DFT results

compound	symmetry	system	method	bulk elastic modulus [GPa]	experiment
AlGaN2	P3m1	2 + 2 superlattice	hybrid DFT (HSE06)	205	-
rock-salt indium monophosphide	-	-	DFT-PBEsol	85	bulk modulus 130 GPa (6-coordinate, high-pressure phase)
MgO2Zn	P3m1	1:1 superlattice	DFT-PBEsol	131	-
MoTeSeF	P2/m	1 + 1 superlattice	PET-MAD-S 1.6 (machine-learned potential)	91	-
Co2Fe2Ni3Pd3	Pc	2:2 superlattice	EAM (force field)	154	-
Cr4HfNb	F-43m	-	MACE-MPA-0 (machine-learned potential)	202	-
Bi2InSr	P4/mmm	-	PET-MAD-S 1.6 (machine-learned potential)	39	-
CuHf4Pd	Cmmm	-	MACE-MPA-0 (machine-learned potential)	131	-
Co4Pd	Immm	-	MACE-MPA-0 (machine-learned potential)	182	-
bcc molybdenum	-	-	EAM (force field)	261	bulk modulus 272.5 GPa (298 K, isothermal)
Co2FeMnSi2	Pmc21	1:1 superlattice	PET-OMat-S (machine-learned potential)	162	-
CuIrZr4	P4/mmm	-	MACE-MPA-0 (machine-learned potential)	146	-
fluorite-type SnO2	Fm-3m	-	DFT-PBEsol	208	SnO2 (rutile, P42/mnm): bulk modulus 218 GPa (K' fixed at 7)
Co4NbTi	F-43m	1:1 superlattice	SevenNet-0 (machine-learned potential)	196	-
C6MoSi3VW	P3m1	1:1 superlattice	PET-MAD-S 1.6 (machine-learned potential)	217	-
ScTiGa	P4/nmm	-	PET-OMat-S (machine-learned potential)	82	-
AsCuMgPY	P3m1	1:1 superlattice	DFT (r2SCAN)	86	-
BaCuInMg2	I4mm	-	MACE-MPA-0 (machine-learned potential)	32	-
GaPd4ZnZr2	P-6m2	2:2 superlattice	PET-OMAD-S (machine-learned potential)	146	-
Rb2SrCaAsP	Pmm2	1 + 1 superlattice	PET-OMat-S (machine-learned potential)	20	-
BiKSTe	P21/m	-	MACE-MPA-0 (machine-learned potential)	26	-
CoFeGeRu	F-43m	1:1 superlattice	DFT (r2SCAN)	223	-
Ta5Ru	Cmmm	-	DFT-PBEsol	231	-
FeMoPt2	P4/mmm	-	DFT (r2SCAN)	247	-